SevenNet-0 (machine-learned potential) gives Rb5H4Cl (Immm, No. 71) a cell volume per atom of 30.9 Å^3/atom. r2SCAN+SOC gives MoWAl (I4mm) a cell volume per atom of 15.5 Å^3/atom.